{"compound": "Ti substituting for Ru at the Σ5 (210)[001] symmetric tilt grain boundary in RuAl with the CsCl structure", "system": "one solute atom per 1.19 nm²", "method": "DFT (r2SCAN)", "remark": "not checked against measurements", "lowest segregation energy, referenced to a substitutional site in bulk RuAl (negative values favour segregation) [eV]": -1.92}
{"compound": "Si0.5Ge0.5(100)-2×1 capped with one H per dimer atom", "system": "etch step F2(g) → 2 F (together on the site's own Si), with the surface's Ge-Si and Si-H parted, and Ge-H formed (the first reaction of F2 near the Si-Ge dimer bond of (*Ge)2(*GeH)SiH), near the site: one Ge atom starts bonded to H at 1.54, Si at 2.40, Si at 2.41, Si at 2.44 Å, 1.22 nm² cell", "method": "r2SCAN+rVV10", "remark": "this method missed its lab check on barriers; another bond may react more easily; no saddle was found; one random arrangement of the alloy", "transition-state energy relative to the initial state of the path [eV]": 0.00}
{"compound": "the aqueous cleavage of the Y-O bond of YF2(H2O)-OY(OH)2(H2O) (a cluster model of Y2O3) by HF with H3O⁺", "system": "3 further explicit waters, etchant at 1 mol/L, its parts already together, a path on which the metal first binds the new group", "method": "ωB97M-V/C-PCM//B3LYP-D4", "remark": "this method missed its lab check; the metal has fewer neighbors than in many solids, so may react far more easily than its film; the metal may hold too few waters; ωB97M-V's barriers on metals are below measured ones; forms with a further bridge, which can be much lower, were left out", "ΔG‡ at 25 °C (maximum rise in G from the reactants or any prior minimum) [kJ mol⁻¹]": 40.2, "log10(k_Eyring/s⁻¹) per bond at 25 °C with 1 mol/L pre-associated etchant": 5.8}
{"compound": "AlN", "system": "interstitial platinum, neutral, 1e20 defects/cm³, 300 K, relaxation-time approximation", "method": "r2SCAN + T-matrix and Boltzmann transport", "remark": "this method missed its lab check", "cut-off frequency below which phonon modes account for 50% of the lattice heat conduction [THz]": 6.9, "phonon mean free path at 50% cumulative thermal conductivity [nm]": 33}